At the HSE06 level, V_Cu in AgCuCdGeSe4 (I-4) shows an acceptor level (0/-1) above Ev of 0.05 eV and an acceptor level (0/-1) below Ec of 0.76 eV.
According to r²SCAN, BaRh2GaGe (103) (I4mm) (Rh-terminated, with Ge beneath and, on the other side, Rh-terminated, with Ga beneath) has a surface energy γ̄ (mean of top and bottom surfaces) of 1.07 J/m^2 and a tensile surface stress averaged over both faces and all in-plane directions of 0.1 N/m.
According to r²SCAN+rVV10, La2RhBi4 (101) (P-4m2) (terminated by half a plane of Bi, with Bi and RhBi beneath) has an E_vac − EF of 4.33 eV.
At the r²SCAN level, an excess electron self-trapped as a small polaron in CaSc2O4 (Cmcm) (remark: no self-trapped carrier was found) shows a polaron stabilization energy of 0.00 eV.